the gas-phase dissociative electron attachment e⁻ + InH2(NHtBu) → InH2 + NHtBu⁻ / PBE0-D3(BJ)//ωB97X-D3(BJ) (remark: not checked against measurements) / 0 K thermochemical limit for the reaction: 2.28 eV
gas-phase dissociative electron attachment e⁻ + SnCl(OMe) → Sn(OMe)⁻ + Cl / r2SCAN-D4//ωB97X-D3(BJ) (remark: not checked against measurements) / 0 K thermochemical limit for the reaction: 3.15 eV
the gas-phase dissociative ionization e⁻ + RuO2F2 → RuOF2 + O⁺ + 2 e⁻ / ωB97M-V//ωB97X-D3(BJ) (remark: not checked against measurements) / 0 K thermochemical limit for the reaction: 17.00 eV
the gas-phase dissociative electron attachment e⁻ + Rh(OH) → Rh⁻ + OH / CCSD(T)//ωB97X-D3(BJ) (remark: not checked against measurements; an atom's spin-orbit lowering may be too small) / 0 K thermochemical limit for the reaction: 1.88 eV
electron ionization of gaseous Ni(CO)$_2$(N$_2$) with neutral loss of Ni(CO)$_2$ to leave N$_2$⁺ and 2 free electrons / PBE0-D3(BJ)//ωB97X-D3(BJ) (remark: not checked against measurements) / 0 K thermochemical limit for the reaction: 16.37 eV
gas-phase DEA reaction ZrFCl$_3$ + e⁻ → ZrFCl$_2$ + Cl⁻ / r2SCAN-D4//ωB97X-D3(BJ) (remark: not checked against measurements) / 0 K thermochemical limit for the reaction: 1.42 eV
the gas-phase dissociative electron attachment e⁻ + Zr(NMe2)(OH)2 → Zr(NMe2)(OH) + OH⁻ / B2GP-PLYP-D3(BJ)//ωB97X-D3(BJ) (remark: not checked against measurements; a ground state's spin is unsure) / 0 K thermochemical limit for the reaction: 4.05 eV
process e⁻ + Si(SiH$_3$)$_2$ → Si(SiH$_3$)⁻ + SiH$_3$ (DEA, gas phase) / ωB97M-V//ωB97X-D3(BJ) (remark: not checked against measurements) / 0 K thermochemical limit for the reaction: 1.09 eV
the gas-phase ion-pair formation e⁻ + AlCl3(NCMe) → AlCl2(NCMe)⁺ + Cl⁻ + e⁻, NCMe: acetonitrile / r2SCAN-D4//ωB97X-D3(BJ) (remark: not checked against measurements) / 0 K thermochemical limit for the reaction: 7.42 eV
gas-phase dissociative ionization e⁻ + BBr3(NCMe) → BBr2(NCMe) + Br⁺ + 2 e⁻, NCMe: acetonitrile / r2SCAN-D4//ωB97X-D3(BJ) (remark: not checked against measurements) / 0 K thermochemical limit for the reaction: 14.54 eV
the gas-phase dissociative ionization e⁻ + SbH2(tBu) → SbH(tBu) + H⁺ + 2 e⁻ / PBE0-D3(BJ)//ωB97X-D3(BJ) (remark: not checked against measurements) / 0 K thermochemical limit for the reaction: 16.36 eV
ion-pair production in the gas phase (e + HCOOH → HCO⁺ + OH⁻ + e), parent molecule: formic acid / CCSD(T)//ωB97X-D3(BJ) (remark: not checked against measurements) / 0 K thermochemical limit for the reaction: 10.95 eV
gas-phase dissociative electron attachment e⁻ + WO2H(OiPr) → W(O)H(OiPr)⁻ + O / ωB97M-V//ωB97X-D3(BJ) (remark: not checked against measurements) / 0 K thermochemical limit for the reaction: 6.21 eV
gas-phase dissociative ionization e⁻ + Ru(cod)(CO)2 → Ru(cod)(CO)⁺ + CO + 2 e⁻, cod: 1,5-cyclooctadiene / r2SCAN-D4//ωB97X-D3(BJ) (remark: not checked against measurements) / 0 K thermochemical limit for the reaction: 8.37 eV
Sr–F bond cleavage on electron attachment to gas-phase SrF giving F⁻ and neutral Sr / r2SCAN-D4//ωB97X-D3(BJ) (remark: not checked against measurements) / 0 K thermochemical limit for the reaction: 2.58 eV
the gas-phase dissociative electron attachment e⁻ + SbH2(NEtMe) → SbH2⁻ + NEtMe / ωB97M-V//ωB97X-D3(BJ) (remark: not checked against measurements) / 0 K thermochemical limit for the reaction: 0.66 eV